silicon, defect pair of interstitial fluorine and a substitutional gold atom (F(i)–Au(Si)), charge 0, spin 1, about Cs symmetry, nucleus: Si with 3 Si at 2.33 to 2.34 Å and 1 Au at 2.43 Å, with the most spin, mean of 3 alike by r²SCAN on HSE06 geometries (remark: the ground state is unsure; the isotropic part lacks core polarization) → Si-29 contact hyperfine constant -52.1 MHz, silicon-29 dipolar hyperfine coupling constant (A∥ − A_iso)/2 -16.8 MHz